First-principles data

## Sn₂IrNiSr in I4̄m2, No. 119, 119Sn Mössbauer effect
r2SCAN meta-GGA results
isomer shift (IS) at the Sn site relative to CaSnO₃ or SnO₂: 1.73 mm/s
Sn Mössbauer ΔEQ: 0.98 mm/s
Vzz(Sn): -10.7 ×10²¹ V/m²
quadrupole asymmetry parameter for tin: 0.81

## Co₂Nb₂TaZr in Fmm2, No. 42
r2SCAN meta-GGA results
calculated E_gap: 0.0 eV